First-principles data

full-Heusler MnFe$_2$Si, shear strain of +1.2% between the [110] and [001] directions by PBEsol -> DOS within ~0.2 eV of E$_F$ 0.996 states/eV per atom, ⟨v$_F$⟩ 1.347 10⁵ m/s, electron spin polarization in an energy window around E$_F$ 98.12 %, maximum local spin moment 2.409 Bohr magnetons, E$_{strain}$ 0.876 meV atom⁻¹, shear stress σ$_s$ 2.224 GPa
La$_3$TeS$_2$ (P$\bar{3}$m1) by r2SCAN -> atomic volume 28 Å3/atom
HfNiAl5 (P4/mmm) by PET-OMat-S (machine-learned potential) -> bulk modulus B 107 GPa
BaHfP$_2$ (C2/m) by HSE06 -> DOS within ~0.4 eV of E$_F$ 0.100 states/eV per atom, maximum zone-centre vibrational frequency of the computational cell 321.4 cm-1
Mg$_3$SeO$_2$ (Cmc2$_1$) by PET-OMAD-S+D3(BJ) (machine-learned potential) -> Debye temperature from elastic wave velocities 503.1 K
Cd$_2$ZnSe$_2$Te (I$\bar{4}$m2) by r2SCAN -> lattice constant a 4.318 angstrom, unit cell dimension c 18.42 angstrom, ρ 5.569 g/cm^3, average distance from each atom to its closest neighbor 2.606 angstrom
zincblende magnesium selenide by PBEsol on HSE06 bands with spin–orbit coupling -> direction-averaged μ$_e$ at room temperature 311.6 cm²/(V s), electron mobility at room temperature averaged over directions in the strained plane 311.6 cm²/(V s), 300 K electron mobility, perpendicular to the plane of strain 311.6 cm²/(V s)
CsRb5Au2Br4 (C2/m), -1% biaxial strain in the (001) plane by BEEF-vdW -> E$_{strain}$ 0.503 meV atom⁻¹, mean in-plane stress σ$_∥$ (positive = tensile) -0.151 GPa